* clean Si(111)-2×2 with adatoms, band of the Si-Si stretch of SiH3 bonded to Si (mixed with the Si-Si stretch of SiH2 bonded to two Si; motion of the slab's own bonds; one mode per cell) at the reacting site after the step Si2H6(g) → Si2H5* + H* (at an adatom and the nearest rest atom (bare Si and bare Si)), 1.5 nm² supercell: PBEsol (remark: not checked against measurements; the product may have lower forms) integrated IR absorption intensity per cell, polarised along the surface normal 1.0 km/mol
* low-cristobalite SiO2(101) (single-silanol coverage: 4.9 nm⁻²), band of the antisymmetric Si-Cl stretch of Cl bonded to Si (mixed with the skeletal bend at Si bonded to three Cl and O; 2 modes per cell) at the reacting site after the step Hf-O-H* + SiCl4 → Hf-O-SiCl3* + HCl (earlier: HfCl4 binds at O-H and loses Cl as HCl, then H2O replaces the grafted group's Cl with OH, releasing HCl (three times)), 1.6 nm² supercell: PBEsol (remark: not checked against measurements; a dipole slope is far from the other methods'; the product may have lower forms) integrated IR absorption intensity per cell, polarised along the surface normal 77 km/mol